* hydroxyl-covered wurtzite-type ZnO(0001) bearing 5.6 bridge-bonded OH groups per square nanometer, Cl atom (bonded to Zn of the surface) of reacted Si2Cl6 (split into Cl5Si2 (on O) and Cl (on Zn)), areal coverage of 0.92 per square nanometer: r²SCAN ΔSCF on r²SCAN+rVV10 geometries (remark: not checked against measurements; the slab has an unscreened polarization field; other products may be lower) Cl 2p3/2 binding energy minus that of Cl bonded to Si in gaseous Si$_2$Cl$_6$ -4.94 eV, initial-state contribution to the chlorine 2p3/2 chemical shift from chlorine bonded to silicon in Si$_2$Cl$_6$ vapour -3.32 eV, core-hole screening part of the Cl 2p3/2 CLS relative to Cl bonded to Si in an isolated Si$_2$Cl$_6$ molecule -1.62 eV
* amorphous gallium zinc oxide with an atomic Ga:Zn ratio of 1:1, O atom (neighbours Ga at 1.90 Å (which has 4 O), Zn at 1.99 Å (4 O), Zn at 2.00 Å (4 O), Zn at 2.04 Å (3 O); 3.24 Å from the defect) at an O vacancy with one H 2.5 Å away (charge 0; as H on metal; the missing O was bonded to 1 Ga and 2 Zn; the metals nearest to the vacant site are Ga at 1.6 Å, Zn at 1.7 Å, Zn at 2.3 Å, Ga at 3.2 Å and Ga at 3.4 Å): LAK on r²SCAN geometries (remark: a learned potential made the glass; this form is never the stable one in HSE06) atomic s spin population ρ$_s$ in the PAW sphere 0.003 electrons, atomic p spin population (PAW sphere) 0.043 electrons
* regular Al-O bond near the a-Al$_2$O$_3$/a-SiO$_2$ interface, 0.1 Å into the amorphous Al2O3 from interface 2, total charge 0, reaction: Al-O + H2 → Al-H + H-O: r²SCAN+rVV10 (remark: one path at one site in one model; the bonds that change differ from those named; more than one step, with one saddle converged; not checked against measurements) relative energy of the transition state (zero: separated neutral site and H$_2$ gas molecule) 2.36 eV
* zinc-blende GaAs (space group F-43m), N on As's site next to Si on As's site, charge -1, Cs symmetry, local vibrational mode: the 6th highest of 6, mainly a stretch of Ga-Si: r2SCAN Δω$_{harm}$ (²⁸Si→³⁰Si at defect Si) -9.8 cm^-1
* In-Ga-Zn oxide (amorphous, 2:1:3 metal atomic ratio), Zn atom (bonded to 4 O and 1 H; to 4 O without the defect; 1.73 Å from the defect) at interstitial H (charge -1; as H on metal; nearest metals Zn at 1.6 Å, Zn at 1.7 Å, Ga at 2.5 Å, Zn at 2.5 Å and Ga at 3.0 Å): r2SCAN (remark: not checked against measurements; a learned potential made the glass; usually not the lowest form at this charge; without the cell's charged background, about 0.2 eV higher per unit of positive charge; with the core hole its sign may differ) initial-state zinc 1s core-electron binding energy minus its mean value in the film without defects -0.02 eV, change in the atom's initial-state Zn 1s binding energy on introducing the defect 0.07 eV
* monoclinic zirconia, Pt atom occupying a Zr lattice site, charge +2, spin 1, about C1 symmetry, nucleus: Pt with 6 O at 1.93 to 1.98 Å, part of the defect, 1.96 Å from the atom with the most spin: HSE06 (remark: transition-metal guests' couplings missed their lab check; a lower, rearranged state exists; much of the isotropic part may be the PAW potential's error; the orbital term is left out, and may be large) ¹⁹⁵Pt isotropic hyperfine constant -527 MHz
* freestanding polar orthorhombic (Pmn2_1) HfO$_2$ (011) slab with 5 cation layers, indexed on a 3.4 × 5.1 × 3.8 Å cell, with 2 × (O replaced by 2 F) on each face per 43 Å² cell, faces named by its polarization as cut: LDA on r²SCAN+rVV10 geometries (remark: not checked against measurements; the film left that phase as it relaxed, and what it became depends on the search; rough, as the bare film leaves this phase) reaction energy relative to the bare film per O replaced by 2 F, consuming HF and releasing H$_2$O (negative if favorable) -1.982 eV
* layered hexagonal (held flat) AlN with Be on 4.17% of the cation sites and Sn on 4.17% of the cation sites, stress-free, one quasi-random Al44Be2Sn2N48 cell: r2SCAN (remark: not checked against measurements) relative energy with respect to the wurtzite phase 254.5 meV per formula unit
* the reaction CH3CH(CH3)OH* → CH3CH(CH3)O* + H* on Mo(110) precovered with 1.1 PhMe per nm², 1.75 nm² cell: r²SCAN+rVV10//rev-vdW-DF2 (remark: the same calculation in rev-vdW-DF2 missed its lab check on clean surfaces' barriers; the clean surface's cell may differ in width) change in transition-state energy from the clean surface, with both energies relative to the gas 0.10 eV
* Cr at the Ir(111)/α-quartz SiO$_2$(0001) coincidence interface with O-terminated SiO$_2$, 1 solute per 0.83 nm², 13:4 surface unit cell match, twist angle 13.9°, SiO$_2$ strain -0.4% and -0.4%: RPBE (remark: the same calculation in r2SCAN missed its lab check; an idealized interface, with no sites tried inside the SiO2; the partner has distorted; the fracture surfaces are metastable; the bare oxygen-rich face may have a lower form) Rice-Wang change in work of separation per solute atom, solute on the Ir fracture surface (negative if embrittling) 0.60 eV
* In-Ga-Zn oxide (amorphous, 10:1:1 metal atomic ratio), O atom (bonded to 4 In; 3.43 Å from the defect) at an O vacancy (charge +2; the missing O was bonded to 2 In and 1 Zn; nearest metals Zn at 1.9 Å, In at 2.2 Å, In at 2.3 Å, In at 3.2 Å and In at 3.5 Å): LAK on r²SCAN geometries (remark: such values missed their lab check; a learned potential made the glass) nuclear quadrupole coupling constant C_Q of ¹⁷O 2.85 MHz
* the aqueous conversion of [Sb(C2H3O2)2(OH)(H2O)] (seesaw, singlet, ligand bound by 2 carboxyl O) to [Sb(C2H3O2)2(OH)(H2O)2] (square pyramidal, singlet, ligand bound by 2 carboxyl O), balanced by liquid water; ligand, in any protonation state: acetate: ωB97M-V/SMD//B3LYP-D4 with 12 explicit outer waters and a learned potential's vibrations (remark: not checked against measurements; unsure by about 10 kJ/mol) standard-state Gibbs free energy change (25 °C) 7.0 kJ mol⁻¹
* bare GaN(11$\bar{2}$0) surface, neutral Be atom on Ga's site, surface supercell of 1.14 nm²: r²SCAN+rVV10 avg. Be-host bond length (top atomic layer) 1.66 angstrom, avg. Be-host bond length (Be in atomic layer 2) 1.79 angstrom, mean Be–host bond length d$_{avg}$ at a site in the third atomic layer 1.83 angstrom, average Be–host bond length in the fourth layer 1.82 angstrom, mean host–Be bond length, layer 5 1.83 angstrom
* In-Ga-Zn oxide (amorphous, 3:2:1 metal atomic ratio), O atom (bonded to 3 In; 2.54 Å from the defect) at interstitial H (charge -1; as H on metal; nearest metals In at 1.9 Å, In at 2.2 Å, In at 2.7 Å, In at 2.8 Å and Ga at 2.9 Å): r2SCAN (remark: not checked against measurements; a learned potential made the glass; usually not the lowest form at this charge; without the cell's charged background, about 0.2 eV higher per unit of positive charge; with the core hole its sign may differ) initial-state oxygen 1s core-electron binding energy minus its mean value in the film without defects -0.29 eV, change in the atom's initial-state O 1s binding energy on introducing the defect -0.33 eV
* AlSb (F-43m) at a substitutional Be doping level of 5.4×10²⁰ cm⁻³ (Al-site dopant fraction x = 3.12%), periodic doping, neutral charge state, lattice vectors held at pristine r2SCAN+rVV10 values, SOC off: HSE06 on r²SCAN geometries (remark: not checked against measurements) conduction valley offset ΔE$_L$ from the band edge (undoped host) 0.191 eV, change in L-valley energy upon doping, measured from the conduction band edge -0.004 eV, conduction band energy at the Γ point with respect to the CBM in the pristine host 0.527 eV, doping-induced shift of the Γ valley relative to the conduction band edge -0.007 eV
* aqueous cleavage of the Si-O bond of the silicon oxynitride cluster model Si(NH$_2$)(OH)$_2$-OSiH$_3$ by HF$_2$⁻ with NH$_4$⁺, 3 more waters included explicitly, 1 mol dm⁻³ etchant with its components already associated, proceeds associatively, not by the lowest path found: PBE0-D3(BJ)/SMD//B3LYP-D4 (remark: this method missed its lab check; the vibrations don't confirm a saddle) activation free energy at 25 °C (largest rise from the reactants or any earlier minimum) 71.8 kJ mol⁻¹
* diffusion of the pair of substitutional Sb and a vacancy on Si sites along the (131) twin boundary in C54 TiSi2, axis convention a < b < c (shortest to longest): RPBE (remark: not checked against measurements) energy of the defect at the boundary minus that of the same defect in bulk TiSi$_2$ -1.22 eV
* 4H-silicon carbide (space group P6$_3$mc), defect pair of a Ti atom occupying a Si lattice site and a Mg atom occupying a Si lattice site, Si(k) and Si(k) sites, total magnetization 2 μ_B (q = 0) and 1 μ_B (q = -1): HSE06 (remark: the spin is unsure; such energies were too low in their lab check) vertical luminescence energy for conduction-band electron capture, initial defect charge 0 2.20 eV, vertical photoionisation energy for electron release from charge state -1 2.80 eV, vertical emission energy for radiative capture of a hole by the defect in charge state -1 0.34 eV, vertical absorption energy for exciting a valence band electron to the defect at charge 0 0.94 eV
* amorphous In-Ga-Zn oxide (In:Ga:Zn = 3:1:1), O atom (neighbours Ga at 1.88 Å (which has 4 O), Zn at 2.14 Å (4 O), In at 2.14 Å (5 O), In at 2.18 Å (6 O); 2.6 Å from the defect) at an O vacancy (charge 0; the missing O was bonded to 2 In and 2 Zn; nearest metals Zn at 1.4 Å, Zn at 1.5 Å, In at 2.4 Å, In at 2.6 Å and Zn at 3.6 Å), 1 eV broadening, energy scale calibrated to ZnO's measured peak: r²SCAN with half a core hole (remark: not checked against measurements; a learned potential made the glass) σ$_{peak}$ (O K-edge absorption, 1st of 2 peaks) 1.11 Mb, O K-edge XAS peak cross-section (peak 2 of 2) 1.09 Mb
* single Pd adatom at a square-microfacet (A-type) step on the Os(0001) surface: PBEsol (remark: the same calculation in r2SCAN+rVV10 missed its lab check on barriers) terrace hopping barrier, upper terrace 0.245 eV, edge-diffusion activation barrier at the lower step edge (hop mechanism) 0.758 eV, step-edge crossing barrier for a downward hop, referenced to the adatom at the upper edge 0.561 eV, ES barrier for descent by hopping, E$_{saddle}$(step) − E$_{saddle}$(terrace) 0.090 eV
* SiH2Cl adsorbed on Si-terminated Mo3Si(110) precovered with 8.9 Si per nm², 1.35 nm² cell: rev-vdW-DF2 shortest Si–Mo bond length between adsorbate and surface 2.51 angstrom, shortest Si(adsorbate)–Si(surface) bond length 2.68 angstrom, shortest H–Mo bond length between adsorbate and surface 1.83 angstrom, longest Si-H bond length in the adsorbate 1.71 angstrom, intra-adsorbate Si–Cl bond length 2.12 angstrom
* amorphous indium zinc oxide with an atomic In:Zn ratio of 2:1, In atom (with a share of the trapped electrons; neighbours O at 2.11, 2.12, 2.18 and 2.28 Å; nearest metal Zn at 3.07 Å; 2.79 Å from the defect) at interstitial H (charge -1; as a hydroxyl; nearest metals Zn at 2.4 Å, Zn at 2.7 Å, Zn at 2.7 Å, In at 2.8 Å and In at 2.9 Å): r2SCAN (remark: such values missed their lab check, which had only other elements; a learned potential made the glass; it may ionize in a larger cell; metals trap two of the electrons, and in HSE06 such forms are almost never as stable as charge +1; includes a lasting rearrangement of the glass) quadrupole coupling constant C_Q of ¹¹⁵In 179 MHz, η$_Q$ 0.56
* reaction Pt(CH3)2(cod)* → Pt(cyclo[CH2CH2CHCHCH2CHCHCH])(CH3)2* + H* on Pt(111), cod: 1,5-cyclooctadiene: harmonic transition-state theory on RPBE//rev-vdW-DF2 (remark: it probably has a faster way to split; the reactant is unbound in this method, so this means little) log10 k$_{fwd}$ (s⁻¹) at 200 °C 10.2, log10 k$_{fwd}$ (s⁻¹) at 300 °C 10.9, log10 k$_{fwd}$ (s⁻¹) at 400 °C 11.4
* (110)-oriented SrTiO$_3$/SrZrO$_3$ perovskite superlattice, m = 1 and n = 3 cation layers, stress σ = 0, P21: r²SCAN+rVV10 (remark: not checked against measurements) average distance from Sr to its bonded neighbors 2.691 angstrom, shortest Sr bond length 2.499 angstrom, effective coordination number of Sr 8.5, maximum displacement d$_{max}$ of Sr from its ideal site 0.27 angstrom, average distance from Ti to its bonded neighbors 1.940 angstrom, shortest Ti bond length 1.823 angstrom
* transition state for the gas-phase ligand-exchange reaction Rh(CH$_3$)F$_5$ + Al(CH$_3$)$_3$ → Rh(CH$_3$)$_2$F$_4$ + Al(CH$_3$)$_2$F, quartet path, step 2 of 2: ωB97X-D3(BJ) modulus of the imaginary frequency ω‡ 78 cm^-1, length of the additional F-Al bond between the two reactants 1.89 angstrom, bond order (Mayer) of the additional F···Al bonding interaction between the reactants 0.41, Hirshfeld fragment charge (first reactant) -0.10 e, sum of atomic spin populations over the first reactant 2.13
* (101) face of alpha-cristobalite SiO$_2$ with 2.4 O-bound trimethylsilyl groups and 2.4 OH groups per square nanometre, N atom (in a molecule with no bond to the surface; bonded to 2 C and Mo; one of 2 alike) of intact adsorbed Mo(NtBu)2(NMe2)2, areal coverage of 0.61 per square nanometer: r²SCAN ΔSCF on r²SCAN+rVV10 geometries (remark: its lab check passed, but had no case like this; one of several forms of this termination) N 1s core-level binding energy (CLBE, from the surface's pre-adsorption vacuum level, aligned to one measured peak) 402.26 eV
* 6-atom Ta cluster on bare β-Si$_3$N$_4$(0001), before reaction with the surface: r²SCAN+rVV10 (remark: this method missed its lab check; an atom lies within the surface; rests on an intact structure that is metastable against reacting with the surface; the surface is metastable, as it has a lower form; the flat form isn't level) E(heaped or upright) − E(flat-lying) 0.75 eV
* hafnium-doped wurtzite AlN (6.25% of the cation sites) with 2.08% compensating cation vacancies, (0001) film, +3% biaxial strain, one Al$_{44}$Hf$_3$N$_{48}$ SQS, lowest-barrier unconstrained switching path found, 48 f.u.: PBEsol (remark: not checked against measurements) polarization reversal barrier 63.6 meV per formula unit
* AlI$_3$/Al-terminated Al$_3$Ta(110) with an F precoverage of 15.1 nm⁻², A = 1.4 nm²: r²SCAN+rVV10//rev-vdW-DF2 (remark: the same calculation in rev-vdW-DF2 missed its lab check on clean surfaces; the surface itself rearranges; the layer rearranges into a lower form than its reference; it may split as it lands; the layer has a lower arrangement that the search missed; the search may have missed a lower arrangement of the layer; may include a further rebuilding of the surface) adsorption energy (negative values indicate binding) -0.77 eV
* adsorbed CH$_3$ on chd-precovered (1.2 nm⁻²) Ru(10$\bar{1}$5), 1.69 nm² cell, chd: 1,3-cyclohexadiene: r²SCAN+rVV10//rev-vdW-DF2 (remark: the same calculation in rev-vdW-DF2 missed its lab check on clean surfaces) adsorption energy (negative values indicate binding) -2.41 eV
* bixbyite-phase In$_2$O$_3$(111) after hydroxylation, with 3.4 OH/nm² in bridging positions, F atom (in F5Mo; bonded to Mo; accepting an H bond from O; one of 4 alike) of reacted MoF6 (split into F5MoO (with O from the slab, on In) and F (on In)), areal coverage of 0.56 per square nanometer: r²SCAN on r²SCAN+rVV10 geometries (remark: other products may be lower; less sure, as electrons probably drifted into a level that the hole pulls down) Bader charge on core-ionised F, counting the hole's positive charge 0.04 e, ΔN$_{Bader}$ of the adsorbate (core-hole state minus ground state, overestimates charge transfer) 0.46
* Hf-for-Si substitution near the HfO$_2$/Si(001) interface, 2.7 Å into the Si from interface 2, the lower (001) face of Si against HfO2, at a site bonded to 4 Si, Fermi level at the VBM of Si, against hcp Hf and Si: HSE06 (remark: one site in one model; includes a wider rearrangement of the stack; its depth differs with its charge; a hybrid's energy for a metal is a doubtful reference; not checked against measurements) ΔH$_f$ (q = +2) 2.33 eV